- gas-phase abstraction reaction of SiH2(CH3)2 with OH to give SiH(CH3)2 and H2O: transition-state theory with Eckart tunneling on ωB97M-V//ωB97X-D3(BJ) (remark: overstated, as the saddle lies below the reactants) log10 of the reaction probability per collision (100 °C, high-pressure limit) -1.5, log10 of the reaction probability per collision (200 °C, high-pressure limit) -1.7, log10 of the reaction probability per collision (300 °C, high-pressure limit) -1.8, log10 of the reaction probability per collision (400 °C, high-pressure limit) -1.8
- hydroxylated m-ZrO2(-111), bridging OH coverage 4.5 nm⁻², reaction O-H* + Si(nPr)(OMe)3 → O-Si(nPr)(OMe)2* + MeOH (Si(nPr)(OMe)3 = trimethoxy(propyl)silane), 1.33 nm² cell: r²SCAN+rVV10 (remark: not checked against measurements) reaction energy (from the separated reactants to the adsorbed products) -2.02 eV, reaction energy (from the separated reactants to the separated products) -1.12 eV, desorption energy of the gaseous product 0.90 eV
- dried a-SiO2 with strained, exposed Si sites and 1.4 free OH/nm², reaction [C6H6N]* + Ru(tmm)(CO)3 → [C6H6N]Ru(tmm)(CO)2* + CO (Ru(tmm)(CO)3 = tricarbonyl(trimethylenemethane)ruthenium) at a full inhibitor layer of aniline (bound by aniline → C6H6N* + H*; 1.4 per nm²), 1.45 nm² cell: r²SCAN+rVV10 (remark: not checked against measurements; one patch of a glass that a learned potential made; the slab has a lower form) reaction energy (from the separated reactants to the adsorbed products) 0.80 eV, reaction energy (from the separated reactants to the separated products) 1.03 eV
- rutile-structured TiO2 with Ti-site Zr substitution (1 in 8 f.u.), (110) film at 0% biaxial strain, space group C2/m: HSE06 on r²SCAN+rVV10 geometries (remark: not checked against measurements; for one orientation of the dopants) calculated band gap 3.53 eV
- (B, Y)-codoped w-AlN with B on 12.5% and Y on 12.5% of cation sites, stress-free, one quasi-random Al36B6Y6N48 cell: r²SCAN+rVV10 (remark: this method missed its lab check) electromechanical coupling kt² 8.8 %
- a-HfO2 with a surface OH coverage of 6.7 per nm², reaction C3H7O* + H* → iPrOH at a full inhibitor layer of isopropanol (bound by iPrOH + OH* → C3H7O* + H2O; 5.0 per nm²), 1.19 nm² cell: transition-state theory on r²SCAN+rVV10 (remark: this method missed its lab check on layers' densities and losses; one patch of a glass that a learned potential made) Arrhenius activation energy of the forward reaction (250 °C) 0.46 eV, log10 of the prefactor of the forward reaction in s⁻¹ (250 °C) 13.2, log10 of the rate constant of the forward reaction in s⁻¹ (250 °C) 8.8, log10 of the reverse rate constant in s⁻¹ (250 °C) 10.0, Arrhenius activation energy of desorption of the gaseous product (250 °C) 0.92 eV, log10 of the prefactor of desorption of the gaseous product in s⁻¹ (250 °C) 17.6
- hydrogenated a-SiC containing 42 atom % H (Si40C44H60 supercell), reaction Si-C + HF → Si-F + H-C of one molecule with one Si-C bond, at the bond with the lowest transition state found: r²SCAN+rVV10 (remark: barely checked against measurements; the glass is a bond-switching model; probably about 0.2 eV too low, to judge by coupled cluster on molecules) activation barrier (from the molecule's lowest state beside the bond) 0.94 eV
- O3 adsorbed on bare In0.5Ga0.5As(110), coverage 0.69 per nm², intact: HSE06-D3//r²SCAN+rVV10 (remark: the same calculation in r2SCAN+rVV10 missed its lab check; the alloy is an ordered stand-in; at best metastable, as a reacted form is lower in r2SCAN+rVV10) adsorption energy (negative if bound) -2.32 eV